First-principles data

* gaseous GeH3Cl, name: chlorogermane: binary-encounter-Bethe (BEB) theory on G0W0 levels//ωB97X-D3(BJ) (remark: not checked against measurements) electron-impact ionization rate coefficient (Maxwellian electrons, kT = 2 eV) 1.5e-16 m³/s, electron-impact ionization rate coefficient (Maxwellian electrons, kT = 3 eV) 1.5e-15 m³/s, electron-impact ionization rate coefficient (Maxwellian electrons, kT = 5 eV) 1.1e-14 m³/s, electron-impact ionization rate coefficient (Maxwellian electrons, kT = 10 eV) 6e-14 m³/s